We ran RPBE//rev-vdW-DF2 on CCHCHCHCHC(ads) → CCHCHCCHC(ads) + H(ads) on the Ru(10$\bar{1}$1) surface (remark: not checked against measurements) and found that its reaction energy (each species adsorbed separately) is -0.46 eV.